First-principles data

According to PBE, a sheet of GeBi2S2Te2 (+3.2% uniaxial strain in its plane, at right angles to a shortest lattice vector) (remark: doubtful) has an electron affinity of 4.93 eV.
According to PBEsol, rhombohedral LuY (space group R$\bar{3}$m, #166) has a density of 7.569 g/cm³, a mean distance to the nearest neighbour of 3.444 Å, a lattice constant a of 3.449 Å, a lattice constant c of 16.86 Å and a shortest distance from Lu to another atom of 3.444 Å.